Crystal & System & Theory & Remark & Electromechanical coupling factor kt² [%] \\
\hline
wurtzite-type GaN substituted with beryllium on 12.5% of the cation sites and compensating nitrogen vacancies on 4.17% of the nitrogen sites & no applied stress, one SQS realization with cell contents Ga42Be6N46 & r²SCAN+rVV10 & not checked against measurements & 1.6 \\
hafnium-doped wurtzite Al0.67Sc0.33N (12.5% of the cation sites) with 4.17% compensating cation vacancies & no applied stress, one SQS realization with cell contents Al24Sc16Hf6N48 & r²SCAN+rVV10 & this method missed its lab check; functionals disagree widely & 29.0 \\
wurtzite Al0.75Sc0.25N with 4.17% Mg and 4.17% Hf on the cation sublattice & no applied stress, one SQS realization with cell contents Al32Sc12Hf2Mg2N48 & DFT (PBEsol) & the same calculation in r2SCAN+rVV10 missed its lab check & 21.2 \\
wurtzite Al0.67Sc0.33N alloyed with B at 8.33% of the cation sites & no applied stress, one SQS realization with cell contents Al28Sc16B4N48 & DFT (LDA) & the same calculation in r2SCAN+rVV10 missed its lab check & 18.6 \\
wurtzite AlN alloyed with Y at 4.17% of the cation sites & no applied stress, one SQS realization with cell contents Al46Y2N48 & hybrid DFT (HSE06) & the same calculation in r2SCAN+rVV10 missed its lab check & 8.0 \\
wurtzite GaN with 25% Sr and 25% Ge on the cation sublattice & no applied stress, one SQS realization with cell contents Ga24Sr12Ge12N48 & r²SCAN+rVV10 & not checked against measurements; the gap is narrow, which makes responses unsure & 2.6 \\
B-doped wurtzite AlN with B on 25% of cation sites, filling adjacent (0001) planes one after another & Al36B12N48 supercell, zero stress & DFT (LDA) & the same calculation in r2SCAN+rVV10 missed its lab check & 6.2 \\
wurtzite Al0.67Sc0.33N alloyed with B at 8.33% of the cation sites & (0001)-oriented film at +1% biaxial strain, single Al28Sc16B4N48 special quasirandom structure & DFT (r2SCAN) & the same calculation in r2SCAN+rVV10 missed its lab check & 17.4 \\
wurtzite AlN with 8.33% Sr and 8.33% Ge on the cation sublattice & no applied stress, one SQS realization with cell contents Al40Sr4Ge4N48 & hybrid DFT (HSE06) & the same calculation in r2SCAN+rVV10 missed its lab check & 5.1 \\
wurtzite AlN with 16.7% Mg and 16.7% Ti on the cation sublattice & (0001)-oriented film at +1% biaxial strain, single Al32Mg8Ti8N48 special quasirandom structure & DFT (r2SCAN) & the same calculation in r2SCAN+rVV10 missed its lab check & 15.6 \\
wurtzite AlN with 4.17% Ga and 4.17% Y on the cation sublattice & no applied stress, one SQS realization with cell contents Al44Ga2Y2N48 & DFT (LDA) & the same calculation in r2SCAN+rVV10 missed its lab check & 8.5 \\
wurtzite ZnO with Be on 25% of the cation sites & (0001) film at -2% biaxial strain, one quasi-random Zn36Be12O48 cell & r²SCAN+rVV10 & not checked against measurements; linear only in small strains & 1.5 \\
wurtzite Al0.75Sc0.25N alloyed with La at 16.7% of the cation sites & (0001)-oriented film at +1% biaxial strain, single Al28Sc12La8N48 special quasirandom structure & r²SCAN+rVV10 & this method missed its lab check & 14.7 \\
wurtzite GaN with Gd on 33.3% of the cation sites & (0001) film at 0% biaxial strain, one quasi-random Ga32Gd16N48 cell & r²SCAN+rVV10 & not checked against measurements & 7.8 \\
wurtzite Al0.67Sc0.33N with Be on 12.5% of the cation sites and compensating vacancies on 4.17% of the N sites & stress-free, one quasi-random Al26Sc16Be6N46 cell & DFT (LDA) & the same calculation in r2SCAN+rVV10 missed its lab check & 29.7 \\
wurtzite Al0.75Sc0.25N with Zn on 4.17% of the cation sites and Hf on 4.17% of the cation sites & stress-free, one quasi-random Al32Sc12Hf2Zn2N48 cell & hybrid DFT (HSE06) & the same calculation in r2SCAN+rVV10 missed its lab check & 17.8 \\
wurtzite AlN with 4.17% Be and 4.17% Hf on the cation sublattice & no applied stress, one SQS realization with cell contents Al44Be2Hf2N48 & DFT (r2SCAN) & the same calculation in r2SCAN+rVV10 missed its lab check & 7.5 \\
wurtzite GaN with La on 33.3% of the cation sites & (0001) film at -3% biaxial strain, one quasi-random Ga32La16N48 cell & DFT (PBEsol) & not checked against measurements; functionals disagree widely & 0.0 \\
wurtzite GaN with 8.33% Be and 8.33% Ti on the cation sublattice & no applied stress, one SQS realization with cell contents Ga40Be4Ti4N48 & DFT (r2SCAN) & not checked against measurements & 1.2 \\
wurtzite GaN with In on 16.7% of the cation sites & (0001) film at +2% biaxial strain, one quasi-random Ga40In8N48 cell & r²SCAN+rVV10 & not checked against measurements & 3.9 \\
wurtzite GaN with 8.33% Zn and 8.33% Ti on the cation sublattice & (0001)-oriented film at +2% biaxial strain, single Ga40Zn4Ti4N48 special quasirandom structure & DFT (PBEsol) & not checked against measurements & 3.9 \\
wurtzite AlN with 25% Ca and 25% Ge on the cation sublattice & no applied stress, one SQS realization with cell contents Al24Ca12Ge12N48 & r²SCAN+rVV10 & this method missed its lab check & 6.8 \\
wurtzite Al0.75Sc0.25N alloyed with Ga at 16.7% of the cation sites & (0001)-oriented film at +2% biaxial strain, single Al28Sc12Ga8N48 special quasirandom structure & DFT (PBEsol) & the same calculation in r2SCAN+rVV10 missed its lab check & 23.7 \\
wurtzite GaN with 4.17% Li and 8.33% Ti on the cation sublattice & no applied stress, one SQS realization with cell contents Ga42Ti4Li2N48 & r²SCAN+rVV10 & not checked against measurements & 1.9 \\